According to DFT-LDA, Pb2TiSnO6 (P4/mmm) has an electron effective mass of 0.30 m_e.

At the DFT (PBEsol) level, a nanosheet of antimony(III) sulfide (strained -0.75% along both in-plane axes) shows an electron effective mass of 0.20 m_e.

At the GFN1-xTB (tight binding) level, PbSi4C5 (R3m) shows an electron effective mass of 0.73 m_e.

At the DFT (PBEsol) level, LaScBr4Cl2 (Pm) (+1.5% [001] uniaxial strain, lateral dimensions fixed) (remark: doubtful: it relaxed to a cell whose proportions differ from the given one's by over 8%) shows an electron effective mass of 1.92 m_e.

At the DFT (r2SCAN) level, Pb3F5I (Cmc21) (+2.4% shear strain between [010] and [100]) (remark: doubtful) shows an electron effective mass of 0.91 m_e.

At the DFT (r2SCAN) level, SnZn3O4 (Imm2) shows an electron effective mass of 0.49 m_e.

According to DFT (r2SCAN), ordered In0.75Al0.25P (P-43m) (+1.2% biaxial strain parallel to (001)) has an electron effective mass of 0.13 m_e.

At the DFT (r2SCAN) level, ordered InP0.2As0.8 (R3m) (remark: doubtful: the gap is so narrow that the bands may be inverted) shows an electron effective mass of 0.02 m_e.

According to MS2, a nanosheet of molybdenum(IV) selenide (strained +2.25% along both in-plane axes) has an electron effective mass of 0.45 m_e.

At the r2SCAN+D3(BJ) level, In6Te2Se3S (Cm) shows an electron effective mass of 0.14 m_e.

According to DFT (PBEsol), double perovskite MgPb2TeO6 (Fm-3m) (+1.5% biaxial strain parallel to (001)) has an electron effective mass of 0.46 m_e.

According to PBE+D3(BJ), tungsten trisulphide (P-421m) has an electron effective mass of 1.36 m_e.

According to DFT (r2SCAN), Sc3AlIn2N6 (P31m) (on the lattice of Ga3AlIn2N6) has an electron effective mass of 0.30 m_e.

At the DFT (PBEsol) level, ordered Hf0.5Ti0.5O2 (Pc) (-1.5% biaxial strain parallel to (010)) (remark: doubtful) shows an electron effective mass of 3.12 m_e.

At the DFT (r2SCAN) level, ZrSiN2O (P21) (remark: doubtful) shows an electron effective mass of 3.00 m_e.

According to revTPSS, InAl2BN4 (P3m1) has an electron effective mass of 0.27 m_e.

According to PW91, ordered YSc0.5In0.5N2 (I-4m2) (+4.5% biaxial strain parallel to (001)) has an electron effective mass of 0.38 m_e.

According to revPBE, PbZnSSe (Pmm2) has an electron effective mass of 0.34 m_e.

At the DFT (PBEsol) level, LiAlCo4Se8 (F-43m) (remark: doubtful: the gap is so narrow that the bands may be inverted) shows an electron effective mass of 0.25 m_e.

According to r2SCAN+D3(BJ), LiNbO3-type zinc metagermanate (R3c) (+2% biaxial strain parallel to (0001)) has an electron effective mass of 0.23 m_e.

At the DFT (PBE) level, YLaSi2O7 (C2) shows an electron effective mass of 0.63 m_e.

According to GLLB-SC, a nanosheet of ZnBi2Te4 (strained +1.2% along both in-plane axes) has an electron effective mass of 0.25 m_e.

According to DFT (PBEsol), La3Al3N2O6 (Cm) (uniaxially strained by +1.2% along [001]) has an electron effective mass of 0.46 m_e.

At the DFT (PBE) level, ordered LiTa0.5Nb0.5Se3 (R3) shows an electron effective mass of 0.35 m_e.

At the DFT (PBEsol) level, BiInS3 (R3c) shows an electron effective mass of 1.83 m_e.

At the DFT (PBE) level, Pb3ZrHf2O9 (Amm2) shows an electron effective mass of 0.32 m_e.

At the DFT (r2SCAN) level, Cd3Hg2ZnTe6 (P3m1) shows an electron effective mass of 0.05 m_e.

At the DFT (PBE) level, Pb4Sn2Nb2O13 (Imm2) shows an electron effective mass of 0.33 m_e.

At the PBE+D3(BJ) level, WMoSe2Te2 (P3m1) (-1.5% biaxial strain in the (0001) plane) (remark: doubtful: the k-points may have missed a band edge, or a crossing of bands) shows an electron effective mass of 0.43 m_e.

At the AM05 level, rhombohedral barium titanium oxide (R3m) shows an electron effective mass of 1.22 m_e. In the lab, BaTiO3 (P4mm) shows an electron mass of 6.5 m_e.

According to DFT (PBEsol), GeSc2Se2Te2 (C2) (remark: doubtful: the gap is so narrow that the bands may be inverted) has an electron effective mass of 0.48 m_e.

At the revPBE+D3(BJ) level, potassium fluoride (Fm-3m) (uniaxially strained by -2% along [001]) shows an electron effective mass of 0.56 m_e.